Task: estimate the r²SCAN result for a vanadium-site vacancy (v_{V}) in hexagonal VSi2 (P6_222).
Answer: relaxation volume (162-site supercell) -2.0 Å³

Q: What does GGA-PBEsol give for Zn on Ni's site in NiSi2 (Fm-3m) (remark: not checked against measurements)?
A: The relaxation volume is 10.7 Å³, the slope of the formation energy with tensile biaxial strain in the (001) plane is -61 meV/% and the slope of the formation energy with tensile strain under uniaxial stress along [100] is -18 meV/%.

Task: estimate the GGA-PBEsol result for a Ni interstitial defect (Ni_{i}) in w-AlN (ground-state configuration along the migration path) (remark: not checked against measurements).
Answer: relaxation volume (charge +2, Fermi level at the valence band top) 8.2 Å³ and relaxation volume (charge +2, Fermi level at the conduction band bottom) 21.4 Å³

Task: estimate the HSE06 result for a Si–H defect pair (Si_{Y}–H_{i}) in cubic Y2O3 (lowest-energy configuration for each charge state) (remark: not checked against measurements).
Answer: relaxation volume (charge +2, Fermi level at the valence band top) -8.7 Å³, relaxation volume (charge +2, Fermi level at the conduction band bottom) 0.6 Å³, slope of the formation energy with tensile biaxial strain in the (001) plane (charge +2, Fermi level at the valence band top, minimum over orientations) 38 meV/%, slope of the formation energy with tensile biaxial strain in the (001) plane (charge +2, Fermi level at the valence band top, maximum over orientations) 117 meV/%, slope of the formation energy with tensile strain under uniaxial stress along [110] (charge +2, Fermi level at the valence band top, minimum over orientations) 0 meV/% and slope of the formation energy with tensile strain under uniaxial stress along [110] (charge +2, Fermi level at the valence band top, maximum over orientations) 66 meV/%

Q: What does r²SCAN give for antisite Al on the Cu sublattice (Al_{Cu}) in orthorhombic Cu3Al (Pmmn) (mm2 site, 2 equivalent positions per conventional cell, b axis longer than a)?
A: The relaxation volume (128-site supercell) is 3.9 Å³.

Task: estimate the RPBE result for Rh at the Ti position (Rh_{Ti}) in rocksalt TiC (remark: not checked against measurements).
Answer: relaxation volume -0.4 Å³, slope of the formation energy with tensile biaxial strain in the (001) plane 10 meV/% and slope of the formation energy with tensile strain under uniaxial stress along [100] 4 meV/%

Q: What does r²SCAN give for a N interstitial defect (N_{i}) in rhombohedral CaSi2 (R-3m)?
A: The relaxation volume (192-site supercell) is 9.5 Å³, the distance from the defect atom to the nearest Si atom is 1.67 Å and the Bader charge of the N defect atom is -2.10 e.

Q: What does r²SCAN give for off-center N on Si's site in RhSi (P213)?
A: The relaxation volume (216-site supercell) is 4.1 Å³, the distance from the defect atom to the nearest Si atom is 1.72 Å, the displacement of the N defect atom from the center of its site is 1.42 Å and the Bader charge of the N defect atom is -1.46 e.

Q: What does r²SCAN give for a H interstitial defect (H_{i}) in cubic Ta (Im-3m)?
A: The relaxation volume (216-site supercell) is 2.9 Å³, the distance from the defect atom to the nearest Ta atom is 1.91 Å and the Bader charge of the H defect atom is -0.73 e.

Q: What does r²SCAN give for substitutional Os (Os_{C}) in cubic diamond (C) (lowest-energy configuration for each charge state)?
A: The relaxation volume (charge -1, Fermi level at the valence band top) is 14.7 Å³, the relaxation volume (charge -1, Fermi level at the conduction band bottom) is 13.9 Å³, the slope of the formation energy with tensile biaxial strain in the (001) plane (charge -1, Fermi level at the valence band top) is -741 meV/%, the slope of the formation energy with tensile strain under uniaxial stress along [110] (charge -1, Fermi level at the valence band top, minimum over orientations) is -382 meV/% and the slope of the formation energy with tensile strain under uniaxial stress along [110] (charge -1, Fermi level at the valence band top, maximum over orientations) is -349 meV/%.

Task: estimate the DD-r²SCAN result for a vacancy–vacancy defect pair (V_{As}–V_{Ga}) in CuAu-I ordered InGaAs2 (ordered alloy, lowest-energy configuration for each charge state) (remark: not checked against measurements).
Answer: relaxation volume (charge -2, Fermi level at the valence band top) -27.2 Å³, relaxation volume (charge -2, Fermi level at the conduction band bottom) -59.1 Å³, slope of the formation energy with tensile biaxial strain in the (001) plane (charge -2, Fermi level at the valence band top) 208 meV/%, slope of the formation energy with tensile strain under uniaxial stress along [100] of the tetragonal cell (charge -2, Fermi level at the valence band top, minimum over orientations) 40 meV/% and slope of the formation energy with tensile strain under uniaxial stress along [100] of the tetragonal cell (charge -2, Fermi level at the valence band top, maximum over orientations) 164 meV/%

Task: estimate the HSE06 result for Y at the Ga position (Y_{Ga}) in β-Ga2O3 (C2/m) (lowest-energy configuration for each charge state) (remark: not checked against measurements).
Answer: relaxation volume (charge 0) 12.9 Å³, slope of the formation energy with tensile biaxial strain in the (001) plane (charge 0) -231 meV/% and slope of the formation energy with tensile strain under uniaxial stress along [100] (charge 0) -48 meV/%

Task: estimate the HSE06 result for a F–vacancy defect pair (F_{O}–V_{N}) in sinoite (Si2N2O) (lowest-energy configuration for each charge state) (remark: not checked against measurements).
Answer: relaxation volume (charge -1, Fermi level at the valence band top) -4.2 Å³ and relaxation volume (charge -1, Fermi level at the conduction band bottom) -13.4 Å³

Task: estimate the GGA-PBEsol result for a Fe–vacancy defect pair (Fe_{La}–V_{La}) in hexagonal La2O3 (P-3m1) (ground-state configuration along the migration path) (remark: a rival form or path lies close; not checked against measurements).
Answer: relaxation volume (charge -3, Fermi level at the valence band top) -0.7 Å³ and relaxation volume (charge -3, Fermi level at the conduction band bottom) -1.7 Å³

Q: What does DD-r²SCAN give for Cr at the Si position (Cr_{Si}) in zincblende SiC (lowest-energy configuration for each charge state) (remark: not checked against measurements)?
A: The relaxation volume (charge +1, Fermi level at the valence band top) is 1.1 Å³, the relaxation volume (charge +1, Fermi level at the conduction band bottom) is 0.8 Å³, the slope of the formation energy with tensile biaxial strain in the (001) plane (charge +1, Fermi level at the valence band top, minimum over orientations) is -30 meV/%, the slope of the formation energy with tensile biaxial strain in the (001) plane (charge +1, Fermi level at the valence band top, maximum over orientations) is -4 meV/%, the slope of the formation energy with tensile strain under uniaxial stress along [110] (charge +1, Fermi level at the valence band top, minimum over orientations) is -16 meV/% and the slope of the formation energy with tensile strain under uniaxial stress along [110] (charge +1, Fermi level at the valence band top, maximum over orientations) is -2 meV/%.

Task: estimate the r²SCAN result for a vacancy of Zr next to interstitial H in HfZrO4 (Pc) (an ordered alloy, in its lowest form at each charge) (remark: not checked against measurements).
Answer: relaxation volume (charge -1, Fermi level at the valence band top) 4.4 Å³, relaxation volume (charge -1, Fermi level at the conduction band bottom) 2.3 Å³, slope of the formation energy with tensile biaxial strain in the (001) plane (charge -1, Fermi level at the valence band top) 20 meV/% and slope of the formation energy with tensile strain under uniaxial stress along [100] (charge -1, Fermi level at the valence band top) 79 meV/%